DFT results

Task: estimate the optPBE-vdW result for VAu in Pmma.
Answer: atomic volume 15.6 Å³/atom